Simulation summary

* Co (0001), bare, dicarbonyl(cyclopentadienyl)cobalt adsorbed, 0.84 nm² surface unit cell: r2SCAN+rVV10 minimum C(molecule)–Co(surface) distance 2.03 Å, min. d(Co···Co) between adsorbate and surface 2.49 Å, minimum O(molecule)–Co(surface) distance 2.12 Å, maximum Co-C bond elongation upon adsorption 9 %, total Bader charge of the adsorbed molecule -1.04 e